Simulation summary

tetragonal Zr4PtSi in P4/mcc, (101) facet, 6.2 Å thick film
functional: GGA-PBEsol
work function: 3.62 eV

monoclinic NiCu6 in C2/m, (001) facet, 15.0 Å thick film
functional: GGA-PBEsol
work function: 4.62 eV

TaNb11, thin film exposing the (001) face, about 15 Å thick, with tungsten in place of the outermost niobium
functional: rev-vdW-DF2
work function: 4.24 eV

monoclinic NbCrTe5 in P21/m, (010) facet, 7.6 Å thick film
functional: GGA-PBEsol
work function: 4.93 eV

hexagonal Mg4IrPdIn2 in P-6m2, (11-20) facet, 11.5 Å thick film
functional: GGA-PBEsol
work function: 4.23 eV

tetragonal ZrNbN in P4/nmm, (100) facet, 9.9 Å thick film
functional: r²SCAN
work function: 3.23 eV

half-Heusler ZrNiGe in F-43m, (110) facet, 6.2 Å thick film
functional: r2SCAN-L
work function: 3.95 eV

tetragonal LaYAuZn in P4mm, (110) facet, 7.7 Å thick film
functional: HSE06
work function: 3.21 eV

Sr3MgIn2, (110) film, about 9 Å thick, with Cd for the outermost In
functional: GGA-PBEsol
work function: 2.88 eV

tetragonal HfAuAg in P4/nmm, (100) facet, 5.1 Å thick film
functional: r²SCAN
work function: 3.91 eV

monoclinic Pt4Ag in C2/m, (100) facet, 12.2 Å thick film
functional: r²SCAN
work function: 5.50 eV

tetragonal TaRh2Zn in I4/mmm, (100) facet, 8.1 Å thick film
functional: WC
work function: 4.38 eV

tetragonal NbNi2Al in P4/mmm, (110) facet, 13.7 Å thick film
functional: r2SCAN+rVV10
work function: 4.50 eV

tetragonal Ca3Zn2Ga in P4/mmm, (110) facet, 5.1 Å thick film
functional: GGA-PBEsol
work function: 2.85 eV

rhombohedral IrRh2CoAl4 in R-3m, (11-20) facet, 4.2 Å thick film
functional: r²SCAN
work function: 4.86 eV

monoclinic Ti6C5O in C2/m, (010) facet, 13.6 Å thick film
functional: HSE06
work function: 3.91 eV

BaCa3Pd in I4mm, (100) surface, 11.4 Å film
functional: rVV10
work function: 2.80 eV

Fe8Co2Si in C2/m, (001) surface, 11.9 Å film
functional: GGA-PBEsol
work function: 4.27 eV

Fe2GeSi in P4/mmm, (110) surface, 7.9 Å film
functional: HSE06
work function: 4.80 eV

tetragonal FeCo4Al3 in P4/mmm, (110) facet, 6.0 Å thick film
functional: GGA-PBEsol
work function: 4.93 eV

trigonal Zr2Ni3CuGa2 in P3m1, (11-20) facet, 4.1 Å thick film
functional: GGA-PBEsol
work function: 4.39 eV

tetragonal Y2PtIn in P4/mmm, (110) facet, 10.0 Å thick film
functional: r2SCAN+SOC
work function: 3.37 eV

trigonal WMo2AlN4 in P3m1, (11-20) facet, 4.4 Å thick film
functional: r2SCAN+SOC
work function: 3.77 eV

Sc3CuAl2, thin film exposing the (101) face, film thickness ~12 Å, {310}-oriented with respect to the parent cubic axes, Mg in place of the outermost Al
functional: r²SCAN
work function: 3.11 eV